First-principles data

Q: What does rev-vdW-DF2 give for monatomic fluorine adsorbed on the Si-terminated (112) facet of tetragonal-phase WSi2 after adsorption of 4.8 oxygen atoms per square nanometer (A = 1.24 nm²) (remark: the surface itself rearranges)?
A: The minimum adsorbate–surface F–Si distance is 1.61 angstrom.

Q: What does rev-vdW-DF2 give for atomic F adsorbed on Si-terminated MnP-type RhSi(011) (axes b < a < c) precovered with 15.2 Si per nm² (1.58 nm² cell)?
A: The minimum adsorbate–surface F–Si distance is 1.63 angstrom.